* cubic molybdenum (space group Im-3m), cleavage fracture on a (100) plane decorated with Pb_Mo substitutional defects, 1 Pb per 4 primitive in-plane unit cells (planar density 2.52 × 10¹⁴ cm⁻²), electrically neutral cell, fracture plane between layers initially 1.58 Å apart: DFT (r2SCAN) (remark: r2SCAN probably overstates the clean faces' magnetism) rigid separation energy (at a rigid opening of 0.25 Å) 0.378 J/m², rigid separation energy (at a rigid opening of 0.45 Å) 0.972 J/m², rigid separation energy (at a rigid opening of 0.65 Å) 1.657 J/m², rigid separation energy (at a rigid opening of 0.9 Å) 2.503 J/m², rigid separation energy (at a rigid opening of 1.4 Å) 3.892 J/m², rigid separation energy (rigidly separated, far apart) 6.093 J/m²
* cubic cobalt disilicide (space group Fm-3m), cleavage fracture on a (111) plane decorated with N_Si substitutional defects, C1 fluorite type, N density 2.05 nm⁻² (1/4 planar primitive cells), cell kept neutral, split between atomic planes 1.53 Å apart, Si as the outermost layer on each side: DFT (r2SCAN) (remark: r2SCAN probably overstates the clean faces' magnetism) rigid separation energy (rigidly separated, far apart) 3.467 J/m²
* MoSi2 (space group I4/mmm), cleavage through a sheet of B on Si sites in the (001) plane, C11b structure, 2.44 B per nm² or 1 per 4 primitive cells of the plane, neutral cell, cut between atomic planes 1.33 Å apart, with Si outermost on both sides: DFT (r2SCAN) rigid separation energy (at a rigid opening of 2.2 Å) 4.688 J/m², rigid separation energy (rigidly separated, far apart) 5.040 J/m²
* AlN (space group P63mc), cleavage through a sheet of S on N sites in the (10-10) plane, wurtzite structure, 1.62 S per nm² or 1 per 4 primitive cells of the plane, neutral cell, cut between atomic planes 1.79 Å apart, with Al and N outermost on both sides: DFT (r2SCAN) rigid separation energy (at a rigid opening of 0.25 Å) 0.532 J/m², rigid separation energy (at a rigid opening of 0.45 Å) 1.303 J/m², rigid separation energy (at a rigid opening of 0.65 Å) 2.091 J/m², rigid separation energy (at a rigid opening of 0.9 Å) 2.943 J/m², rigid separation energy (at a rigid opening of 1.4 Å) 4.061 J/m², rigid separation energy (at a rigid opening of 2.2 Å) 4.752 J/m²
* cubic zinc telluride (space group F-43m), cleavage along the (100) plane, complementary Zn- and Te-terminated surfaces, initial interplanar distance 1.53 Å at the cleavage plane: DFT (r2SCAN) rigid separation energy (at a rigid opening of 0.15 Å) 0.040 J/m², rigid separation energy (at a rigid opening of 0.3 Å) 0.148 J/m², rigid separation energy (at a rigid opening of 0.45 Å) 0.309 J/m², rigid separation energy (at a rigid opening of 0.6 Å) 0.508 J/m², rigid separation energy (at a rigid opening of 0.8 Å) 0.811 J/m², rigid separation energy (at a rigid opening of 0.97 Å) 1.083 J/m²